| Formula | Space group | Theory | Magnetic moment [μB/atom] |
|---|---|---|---|
| epsilon-Cu3Sn | Pmmn | r²SCAN | 0.0 |
| alpha-lithium nitridoborate | - | HSE | 0.0 |
| AuCl₄PdRb | P2/c | r²SCAN | 0.0 |
| C₂KO₆Sc | R3̄ | r2SCAN+rVV10 | 0.0 |